We ran rev-vdW-DF2 on a single Hf_Al defect 2.3 Å beneath the Al-terminated (001) surface of θ-CuAl2 (remark: this method missed its lab check on pure metals) and found that its Hf-for-Al substitution energy vs. solid hafnium and aluminum is -0.15 eV and its segregation energy relative to the equivalent site 4.7 Å below the surface (negative if this site is favored) is 0.17 eV. We ran rev-vdW-DF2 on W in place of one Ir atom 3.5 Å below the Si-terminated IrSi(011) surface (axes b < a < c) (remark: this method missed its lab check on pure metals) and found that its W-for-Ir substitution energy vs. solid tungsten and iridium is 1.64 eV. When a single Zn-for-Ir substitution in the uppermost atomic plane of Ir(100) is calculated with r2SCAN+rVV10 on rescaled rev-vdW-DF2 geometries (remark: the same calculation in rev-vdW-DF2 missed its lab check on pure metals; the real surface reconstructs, unlike this one), the Zn-for-Ir substitution energy vs. solid zinc and iridium is -0.97 eV and the segregation energy relative to the equivalent site 3.8 Å below the surface (negative if this site is favored) is -0.85 eV. We ran BEEF-vdW on rescaled rev-vdW-DF2 geometries on F_Si in NiSi2(111) (Si-terminated, top-plane site) (F displaced from the lattice site after relaxation) (remark: the same calculation in rev-vdW-DF2 missed its lab check on pure metals) and found that its substitutional formation energy E_f (μ_F from gaseous HF minus 1/2 H2, μ_Si from bulk solid Si) is 0.85 eV and its segregation energy relative to the equivalent site 4.6 Å below the surface (negative if this site is favored) is -0.85 eV. When W in place of one Cu atom 1.2 Å below the Cu(110) surface is calculated with BEEF-vdW on rescaled rev-vdW-DF2 geometries (remark: the same calculation in rev-vdW-DF2 missed its lab check on pure metals), the W-for-Cu substitution energy vs. solid tungsten and copper is 2.28 eV and the segregation energy relative to the equivalent site 3.7 Å below the surface (negative if this site is favored) is 0.12 eV. When the P_Al defect 2.1 Å beneath the Al/Ni-terminated (110) surface of NiAl is calculated with r2SCAN+rVV10 on rescaled rev-vdW-DF2 geometries (remark: the same calculation in rev-vdW-DF2 missed its lab check on pure metals), the substitution energy of P for Al (P referenced to gas-phase PH3 minus 3/2 H2, Al to solid Al) is 0.70 eV and the segregation energy relative to the equivalent site 4.2 Å below the surface (negative if this site is favored) is -0.39 eV. We ran r2SCAN on Mo on W's site in amorphous Ru46W28N26 (mean over sites) (remark: not checked against measurements; a learned potential made the glass; only 2 sites gave a value) and found that its substitutional formation energy referenced to bulk Mo and bulk W is -0.11 eV. When the Al_Co defect 3.8 Å beneath the Co/Si-terminated (110) surface of CoSi2 is calculated with rev-vdW-DF2 (remark: this method missed its lab check on pure metals), the incorporation energy of Al in place of Co with respect to crystalline Al and ferromagnetic crystalline Co is 2.36 eV. When F in place of one Mo atom 0.7 Å below the Mo(111) surface (F relaxes off the site) is calculated with BEEF-vdW on rescaled rev-vdW-DF2 geometries (remark: the same calculation in rev-vdW-DF2 missed its lab check on pure metals), the substitutional formation energy E_f (μ_F from gaseous HF minus 1/2 H2, μ_Mo from bulk solid Mo) is -0.13 eV and the segregation energy relative to the equivalent site 5.2 Å below the surface (negative if this site is favored) is -4.05 eV. When F in place of one Ti atom 1.3 Å below the Al-terminated γ-TiAl(110) surface (indices of the four-atom cell, F relaxes off the site) is calculated with BEEF-vdW on rescaled rev-vdW-DF2 geometries (remark: the same calculation in rev-vdW-DF2 missed its lab check on pure metals; metastable, as a structure with a displaced host atom lies lower), the substitutional formation energy E_f (μ_F from gaseous HF minus 1/2 H2, μ_Ti from bulk solid Ti) is 0.25 eV and the segregation energy relative to the equivalent site 4.2 Å below the surface (negative if this site is favored) is -1.45 eV. We ran rev-vdW-DF2 on Ti in place of one Al atom 4.2 Å below the Al/Ru-terminated RuAl(110) surface (remark: this method missed its lab check on pure metals) and found that its Ti-for-Al substitution energy vs. solid titanium and aluminum is -0.64 eV. We ran BEEF-vdW on rescaled rev-vdW-DF2 geometries on substitutional Zn at the Mo site 4.1 Å below the Si-terminated Mo3Si(110) surface (remark: the same calculation in rev-vdW-DF2 missed its lab check on pure metals) and found that its Zn-for-Mo substitution energy vs. solid zinc and molybdenum is 1.70 eV.